Calculated properties

| formula | space group | case | functional | result |
|---|---|---|---|---|
| tetragonal CdGaIr$_{2}$ | P4/mmm | - | r²SCAN | calculated band gap 0.0 eV |
| tetragonal RhSn$_{2}$ | I4/mcm | on the lattice of CoSn2 | GGA-PBEsol | resistivity from phonons at 300 K (in the basal plane) 10.29 μΩ cm; resistivity from phonons at 300 K (along c) 22.72 μΩ cm; electron-phonon coupling constant λ 0.382; electrons' mean free path at 300 K 12.42 nm |